{"compound": "tetragonal V2MoAu", "space_group": "P4/mmm, No. 123", "method": "r²SCAN+D3(BJ)-ATM", "density of states within about 0.4 eV of the Fermi level [states/eV per atom]": 1.035}
{"compound": "rhombohedral Sc4RuInGa2", "space_group": "R-3m, No. 166", "method": "r²SCAN", "density of states within about 0.4 eV of the Fermi level [states/eV per atom]": 0.405}
{"compound": "triclinic Nb5S2", "space_group": "P-1, No. 2", "system": "S_{Nb}[0] (13-fold site), 28 atoms per supercell", "method": "HSE06", "density of states within about 0.4 eV of the Fermi level [states/eV per atom]": 0.522}
{"compound": "tetragonal Mg3Pt12Ag", "space_group": "P4/mmm, No. 123", "method": "r²SCAN+SOC", "density of states within about 0.4 eV of the Fermi level [states/eV per atom]": 0.755}
{"compound": "tetragonal CoPdNi2", "space_group": "I-4m2, No. 119", "system": "V_{Ni}[0] (site 1 of 2), 32 atoms per supercell", "method": "r²SCAN", "density of states within about 0.4 eV of the Fermi level [states/eV per atom]": 1.072, "spin polarisation near the Fermi level [%]": -72.58, "net spin moment of the cell [μB]": 30.29, "largest spin moment on one atom [μB]": 2.163}
{"compound": "hexagonal BaMo3Se3", "space_group": "P6_3/m, No. 176", "method": "HSE06", "density of states within about 0.4 eV of the Fermi level [states/eV per atom]": 0.253}
{"compound": "tetragonal Nb2IrRh", "space_group": "P4/mmm, No. 123", "system": "Rh_{Ir}[0], 32 atoms per supercell", "method": "r²SCAN+D3(BJ)+SOC", "density of states within about 0.4 eV of the Fermi level [states/eV per atom]": 0.802}
{"compound": "triclinic CaPt5Sb", "space_group": "P-1, No. 2", "system": "In_{Sb}, 1 of 6 replaced", "method": "r²SCAN", "remark": "doubtful: the cells may differ in a second way, such as a distortion that only some of them made, so their differences needn't come from the stated change", "density of states within about 0.4 eV of the Fermi level [states/eV per atom]": 0.598}
{"compound": "rhombohedral MgYSc4Se8", "space_group": "R3m, No. 160", "method": "HSE06", "density of states within about 0.4 eV of the Fermi level [states/eV per atom]": 0.409}
{"compound": "orthorhombic LuB2C", "space_group": "Pbam, No. 55", "system": "C_{B}[0] (next to 2 B and 1 C), 32 atoms per supercell", "method": "rev-vdW-DF2", "density of states within about 0.4 eV of the Fermi level [states/eV per atom]": 0.188}
{"compound": "trigonal GeSiC", "space_group": "P-3m1, No. 164", "system": "V_{C}[0], 24 atoms per supercell", "method": "GFN1-xTB (tight binding)", "density of states within about 0.4 eV of the Fermi level [states/eV per atom]": 0.293}
{"compound": "RhPdO2", "space_group": "R-3m", "method": "HSE06", "density of states within about 0.4 eV of the Fermi level [states/eV per atom]": 0.099}
{"compound": "cubic Te", "space_group": "Pm-3m, No. 221", "system": "Se_{Te}, 1 of 64 replaced", "method": "r²SCAN", "density of states within about 0.4 eV of the Fermi level [states/eV per atom]": 0.570}
{"compound": "MgTi2Nb", "space_group": "P4/mmm", "system": "Hf substituting for Ti, 1 in 16", "method": "PBEsol", "density of states within about 0.4 eV of the Fermi level [states/eV per atom]": 1.255}
{"compound": "tetragonal Mn4CoPd2Ni", "space_group": "I4/mmm, No. 139", "method": "HSE06", "density of states within about 0.4 eV of the Fermi level [states/eV per atom]": 0.236, "spin polarisation near the Fermi level [%]": -9.19, "largest spin moment on one atom [μB]": 4.046}
{"compound": "tetragonal Ca2Zn3Ga4Al", "space_group": "P-4m2, No. 115", "system": "Zn_{Ga}[0] (site 2 of 3), 40 atoms per supercell", "method": "r²SCAN+SOC", "density of states within about 0.4 eV of the Fermi level [states/eV per atom]": 0.269}